DFT results

According to GGA-PBEsol, AgIn5 [P4/mmm, No. 123] has a ρ0 × λ (∥ c) of 8.521 10⁻¹⁶ Ω m².
According to r²SCAN, Ag9Li [P4/mmm] has a volume of 17.0 Å^3/atom.
At the GGA-PBEsol level, Li2LuYSe4 [P2/m, No. 10] shows a shear sound speed (polycrystalline) of 2.285 km s⁻¹ and a Debye temperature from elastic constants of 270.0 K.
At the PET-MAD-S 1.6 (machine-learned potential) level, Na4BrF3 [Pm-3m] (remark: doubtful: the cell and its end members may not have kept one structure) shows an alloy formation enthalpy from the Fm-3m parent compounds NaF and NaBr of 226.0 meV atom⁻¹.
At the r²SCAN level, Lu2WO6 [I-42m, No. 121] (remark: without LO-TO splitting) shows a highest-frequency Γ mode without LO–TO splitting of 995 1/cm.
At the GGA-PBEsol level, HfPtCu4 [F-43m, No. 216] shows a density of states N(E) averaged over approximately EF ± 0.2 eV of 0.430 states/eV per atom, a Voigt–Reuss–Hill shear modulus of 74.91 GPa, an E_VRH of 199.3 GPa, a second-order elastic constant C11 of 299.5 GPa, a second-order elastic constant C12 of 143.5 GPa and a second-order elastic constant C44 of 72.91 GPa.
According to GGA-PBEsol, GaAl3N4 [R3m] (-2% biaxial strain in the (0001) plane) has a strain energy of 13.48 meV atom⁻¹ and an average in-plane stress (tensile positive) of -10.30 GPa.
According to GGA-PBEsol, Na2HgS2 [I4/mmm, No. 139] (remark: doubtful) has a mh* (harmonic average over directions) of 1.125 m_e.